Task: estimate the PBEsol result for the band of the bend of OH bonded to Al (the higher in wavenumber of 2 such; one mode per cell) at the reacting site before the step Al-O-H* + Hf(NMe2)4 → Al-O-Hf(NMe2)3* + HNMe2 (earlier: AlMe3 monomer binds at O-H and loses Me as CH4, then H2O replaces the grafted group's Me with OH, releasing CH4 (twice)) on (101) surface of α-cristobalite SiO₂ with 4.9 Q³ silanols/nm² (supercell cross-section 1.6 nm²) (remark: not checked against measurements; less sure, as it couples to atoms that were held).
Answer: per-cell infrared absorption intensity for light polarized normal to the surface 0.5 km/mol